La₃ZnCrS₇ (P6₃, no. 173) by DFT (r2SCAN) => K_0 55 GPa
Cu₂NiSiO₅ (C2/m, no. 12), temperature: 300 by Boltzmann equation in the hybrid HSE06 => mode-averaged relative phonon linewidth ⟨Γ/ω⟩ (HSE06 + BTE, 300 K) 2.92 %, fractional contribution of the wave-like channel to κ_ph at T = 300 K (BTE, HSE06 force constants) 8.79 %